Q: What does r²SCAN with spin–orbit coupling give for BaMnSe2 (P21/c)?
A: The MAE per unit volume is 0.063 MJ/m³ and the magnetic anisotropy energy (MAE) is 0.046 meV per magnetic atom.

Task: estimate the r2SCAN meta-GGA result for Sr6SnGe2 (Immm).
Answer: Drude plasma energy ħΩ_p 1.99 eV, root-mean-square Fermi velocity 6.15 ×10⁵ m/s, electrical resistivity times electron MFP 84.2 ×10⁻¹⁶ Ω m², minimum plasma energy ħω_p 0.82 eV, max. plasma freq. 3.18 eV and ρ × λ (best axis) 37.8 ×10⁻¹⁶ Ω m²

Q: What does HSE06 hybrid DFT give for As₂Hg (P3̄m1)?
A: The theoretical energy band gap is 0.38 eV.

Task: estimate the r²SCAN+rVV10 result for C₃₀H₃₆Br₂N₂O₄ (P1̄).
Answer: formation energy per atom -0.20 eV/atom

Q: What does r2SCAN meta-GGA give for BiFe₂Y₅ (I4/mcm)?
A: The largest sphere-integrated spin magnetisation is 2.66 μ_B and the energy by which the best altermagnetic configuration is favored over the best non-altermagnetic one is -104 meV per magnetic atom.

Q: What does r2SCAN meta-GGA give for LaScPd5Si2 (P4/mmm)?
A: The electronic density of states at the Fermi level N(EF) is 0.34 per eV per atom.

Task: estimate the r2SCAN meta-GGA result for BaPd₃ (R3̄m).
Answer: smallest palladium–palladium separation d_min 2.72 angstrom and shortest Ba–Pd distance 3.20 angstrom

Q: What does r²SCAN+rVV10 shifted to the HSE06 gap give for Na₄Si₂SrTe₆ (C2)?
A: The refractive index n for 589 nm light polarised normal to (001) is 2.48, the index of refraction along a at a wavelength of 589 nm is 2.69 and the refractive index nb at 589 nm is 2.70.